Computed values

With r2SCAN meta-GGA, we obtain for SrTiO₃ (Pm-3m) (cubic perovskite structure, in tension along [100], other stresses relaxed) (remark: in r2SCAN the structure is unstable, or nearly so, even before it's strained) a σ_true at 30% tensile strain of 24.0 GPa. With harmonic transition-state theory on RPBE//rev-vdW-DF2, we obtain for the reaction Co(tmeda)Cl2* + SiCl3* → Co(tmeda)Cl* + SiCl4* on Si-terminated CoSi2(111) (tmeda: tetramethylethylenediamine) (remark: close to its periodic image, so may depend on the cell's size; further bonds break past the saddle) a 200 °C forward rate constant per site at unit coverages, log10(k/s⁻¹) of 3.0, a 300 °C forward rate constant per site at unit coverages, log10(k/s⁻¹) of 4.4, a 400 °C forward rate constant per site at unit coverages, log10(k/s⁻¹) of 5.4 and a log10 of the reverse reaction rate per site in s⁻¹ at unit coverages and 300 °C of 6.0. With r²SCAN+rVV10, we obtain for SiMe4 adsorbed on Ge(100)-(2×1), with one Cl on each dimer atom (coverage 0.78 per nm², intact) an adsorption-induced deformation energy of the surface of 0.00 eV, an adsorbate distortion energy of 0.00 eV, an interaction energy between the distorted adsorbate and distorted surface of -0.28 eV and a dispersion component of the adsorption energy from the nonlocal correlation functional of -0.21 eV. With HSE06 on r²SCAN geometries, we obtain for an O atom (bonded to 2 In, 1 Ga and 1 Zn at 1.84 to 2.30 Å) in InGaZnO₄ quenched into the amorphous state at 270 K ps⁻¹ (defect-free, quenched sample 2) (remark: such values missed their lab check; a learned potential made the glass) a ¹⁷O quadrupolar coupling constant C_Q of -3.16 MHz. With HSE06+rVV10 on r²SCAN+rVV10 geometries, we obtain for Ti single atom on suspended monolayer h-BN with a single V_B defect (remark: the same calculation in r2SCAN+rVV10 missed its lab check) an Eb at the lowest-energy site, relative to the free atom (positive = bound) of 11.55 eV, an ETS (through-sheet penetration, free atom = 0) of -10.28 eV, an energy of the most strongly bound site measured from the adatom state on the pristine sheet of -10.85 eV and a transition-state energy for passing through the sheet, relative to an adatom on the pristine sheet of -9.58 eV. With a collision-limit estimate on PBE0-D3(BJ), we obtain for the gas-phase reaction BH2Ph → BH2 + Ph (remark: not checked against measurements) a log10 of an upper bound on the high-pressure rate constant in s⁻¹ at 200 °C of -35.7, a log10 of an upper bound on the high-pressure rate constant in s⁻¹ at 300 °C of -26.2 and a log10 of an upper bound on the high-pressure rate constant in s⁻¹ at 400 °C of -19.6. Calculations on the reaction Si-O + HBr → Si-Br + H-O of one molecule with one Si-O bond in carbon-doped oxide (SiCOH) with two CH3 for every three Si (amorphous Si₂₇C₁₈O₄₅H₅₄ model) (at one 1.62 Å bond picked as typical, with the attacked Si bonded to 4 O, and the leaving O to 2 Si at an angle of 139° to the bond) with r²SCAN+rVV10 (remark: the glass is a bond-switching model) yield a zero-point energy correction to the pre-reaction complex energy (relative to the free gas and the empty glass) of 0.05 eV and a change in zero-point energy on reaction (from the free molecule and the empty glass) of 0.13 eV. With HSE06 ΔSCF, we obtain for an O atom (bonded to 1 H at 0.97 Å and 2 Hf at 2.18 to 2.25 Å; bonded to the added H; 1.2 Å into the amorphous HfO2 from the interface) at an O vacancy with added H (charge +3; 0.3 Å into the amorphous HfO2 from the interface) in a stack of HfO₂ on In₃GaZn₂O₈ (both amorphous) (remark: atoms' shifts narrowly missed their lab check; one small model of the interface; includes a wider rearrangement of the stack; atoms move off their sites; the passivant doesn't stay bonded at the defect) an EB(O 1s, with defect) − EB(O 1s, same atom without defect) of 2.63 eV. Calculations on gaseous GaCl2I with PBE0-D3(BJ) yield a Ga-Cl bond length (central atom to ligand) of 2.111 Å, a Ga-I bond length (central atom to ligand) of 2.443 Å, an intrinsic atomic orbital partial charge on the central gallium of 0.65 e and a Bader charge of the central Ga atom of 1.44 e. Calculations on 4H-SiC (P63mc) with Sb on 2.08% of the Si sites (1.0×10²¹ cm⁻³) (periodic array of neutral dopants, site beside 4 C (hexagonal), at the undoped r2SCAN lattice, site symmetry 3m, no spin-orbit coupling) with LAK on r²SCAN geometries (remark: the same calculation in HSE06 missed its lab check; another form is close in energy, and other methods may prefer it) yield a conductivity effective mass along c (pristine host, rigid-band model, same electron density) of 0.625 m₀ and an optical effective mass perpendicular to the c axis (undoped host, rigid bands, same electron concentration) of 0.387 m₀. Calculations on the gas-phase reaction S(OEt)2 → SH(OEt) + MeCHO with PBE0-D3(BJ) (remark: not checked against measurements) yield an enthalpy of activation at 298 K (one step) of 202.6 kJ mol⁻¹ and an activation entropy ΔS‡ at T = 298 K and p = 1 bar for a single step of -4 J/(mol K). With r²SCAN+rVV10, we obtain for HfCl4 adsorbed on a full inhibitor layer of trimethylamine (bound by NMe3 → C3H8N* + ½ H2; 3.4 per nm²), less one molecule per cell, on bare W(110) (1.48 nm² cell) (remark: not checked against measurements) an energy of molecular adsorption, with negative values meaning bound of -0.56 eV. Calculations on Mg-W co-doped wurtzite AlN with 37.5% Mg and 12.5% W on the cation sites (stress-free, one quasi-random Al24Mg18W6N48 cell) with HSE06 hybrid DFT (remark: not checked against measurements) yield an a-axis lattice parameter of 3.271 Å and a lattice constant c of 5.009 Å. Calculations on polar orthorhombic (Pca21) ZrO₂ with Sn on 3.12% of the cation sites (stress-free, one quasi-random Zr31SnO64 cell, uniform polarization reversal with oxygen crossing the cation planes, through Pbcm) with r²SCAN+rVV10 yield a transition-state cell volume normalized per cation site of 33.01 Å3 and a calculated energy band gap (at the transition state) of 4.38 eV. Calculations on SrRh₆As₄ (P-6m2) (r2SCAN structure) with HSE06 hybrid DFT yield a product of bulk resistivity and electron mean free path for current along a, with constant mean free path of 19.3 ×10⁻¹⁶ Ω m², a ρ₀λ product along c (constant mean free path approximation) of 18.3 ×10⁻¹⁶ Ω m² and a ρ0λ from the directionally averaged conductivity in the constant-mean-free-path approximation of 19.0 ×10⁻¹⁶ Ω m². With HSE06-D3(BJ)//r²SCAN+rVV10, we obtain for the reaction SiHCl3(g) → SiHCl2* + Cl* (dissociative adsorption) at the two atoms of one dimer (bare Si and bare Si) on H-passivated Si₀.₂₅Ge₀.₇₅(001)-2×1, except at the reaction site, pseudomorphic to Si with −3.0% in-plane strain (2.36 nm² cell) (remark: not checked against measurements; one random arrangement of the alloy) an adsorption energy prior to reaction, negative for binding of -0.60 eV and an energy of reaction, from isolated reactants to product of -2.65 eV.